tetragonal MnFe5Al6 intermetallic in P4/mmm | PET-OMat-S (machine-learned potential) | V/N: 12.0 Å³ per atom
CoPtNi2Si4 in I4mm, +2.4% biaxial strain in the (001) plane | r²SCAN+rVV10+SOC | V/N: 12.1 Å³ per atom
Heusler TiRu2Ga | GAM | V/N: 14.2 Å³ per atom
CaCuO2 in Cmmm, +0.5% uniaxial strain along [001] | DFT (r2SCAN) | V/N: 11.7 Å³ per atom
hexagonal CeNiHg intermetallic in P-62m | hybrid DFT (HSE06) | V/N: 20.0 Å³ per atom
LiAlSe2 in Aem2 | hybrid DFT (HSE06) | V/N: 23.3 Å³ per atom
monoclinic Ca3Cu3Ga6Sn2Si in C2, external pressure of 9 GPa | PET-OMat-S (machine-learned potential) | V/N: 17.9 Å³ per atom
Cu2MnGa in Fm-3m, spins parallel | MS-B86bl (remark: doubtful) | V/N: 12.9 Å³ per atom